Calculated properties

ZrSrNSF (P4/nmm, no. 129) by AFQMC on cohesion (with the RPA's size correction) → cohesive energy from auxiliary-field quantum Monte Carlo 6.01 eV per atom, correlation share of E_coh 32 %
MoHgSe2 (P-6m2, no. 187) by AFQMC on cohesion (with the RPA's size correction) → cohesive energy from auxiliary-field quantum Monte Carlo 3.73 eV per atom, correlation share of E_coh 90 %
HgLiO (I4/mmm, no. 139) by AFQMC on cohesion (with the RPA's size correction) → cohesive energy from auxiliary-field quantum Monte Carlo 2.82 eV per atom, correlation share of E_coh 50 %
Be6MgC2N2 (R3m, no. 160) by AFQMC on cohesion (with the RPA's size correction) → cohesive energy from auxiliary-field quantum Monte Carlo 4.86 eV per atom, correlation share of E_coh 29 %